| Crystal | Space group | Theory | Remark | Result |
|---|---|---|---|---|
| trigonal Be$_2$CdZn$_3$Te$_6$ | P3m1 | DFT-r2SCAN | - | m$_h$* (harmonic average over directions) 0.382 m_0 |
| Sn₂STeSe₂ | Cm, No. 8 | r2SCAN+D3(BJ) | doubtful | m$_h$* (harmonic average over directions) 0.615 m_0 |
| LaTiBiO6 | P312 | OFR2 | doubtful | m$_h$* (harmonic average over directions) 3.595 m_0 |
| rhombohedral Cd$_4$ZnSeTe$_4$ | R3m | DFT-PBEsol | - | m$_h$* (harmonic average over directions) 0.137 m_0 |
| orthorhombic ordered Mg$_{0.5}$Zn$_{0.5}$Se | Pmn2$_1$ | DFT (LDA) | - | m$_h$* (harmonic average over directions) 0.354 m_0 |
| monoclinic Li$_3$Ag$_2$AuF$_6$ | C2/m | HISS+SOC | doubtful | m$_h$* (harmonic average over directions) 5.947 m_0 |
| triclinic As$_2$SnSe$_5$ | P1 | r2SCAN+D3(BJ) | - | m$_h$* (harmonic average over directions) 0.921 m_0; Hill-averaged shear modulus G$_H$ 7.22 GPa; Hill-averaged Young's modulus 18.15 GPa; ν (Hill average) 0.257 |
| Ca2WS5 | C2 | DFT-r2SCAN | - | m$_h$* (harmonic average over directions) 1.262 m_0 |
| SrZrP2O8 | C2/m | DFT-HSE06 | doubtful | m$_h$* (harmonic average over directions) 4.848 m_0 |
| trigonal MgZn$_5$S$_4$Se$_2$ | P3m1 | DFT (LDA) | - | m$_h$* (harmonic average over directions) 0.384 m_0 |
| cubic NaIn$_2$GaF$_6$ | Fm$\bar{3}$m | optB88-vdW | - | m$_h$* (harmonic average over directions) 1.970 m_0 |
| orthorhombic GaY$_4$N$_5$ | Imm2 | mBEEF | - | m$_h$* (harmonic average over directions) 2.454 m_0 |
| monoclinic ordered Sn$_{0.1}$Si$_{0.7}$Ge$_{0.2}$ | Cm | DFT-r2SCAN | - | m$_h$* (harmonic average over directions) 0.197 m_0; Γ-point frequency of the computational cell's topmost phonon branch 492.1 cm^-1; SnGe$_9$–SnSi$_9$ mixing energy (Imm2 endmembers as reference) 9.053 meV atom⁻¹ |
| tetragonal Ba$_3$AlO$_4$F | I4/mcm | AK13 | - | m$_h$* (harmonic average over directions) 2.292 m_0 |
| Al7As2Sb5 | R3m | DFT-r2SCAN | - | m$_h$* (harmonic average over directions) 0.254 m_0 |
| monoclinic Fr$_2$Rb$_2$CuAg$_3$Te$_4$ | Cm | r2SCAN+rVV10 | - | m$_h$* (harmonic average over directions) 0.181 m_0; FrRbAg$_2$Te$_2$–FrRbCu$_2$Te$_2$ mixing energy (P$\bar{3}$m1 endmembers as reference) 10.42 meV atom⁻¹ |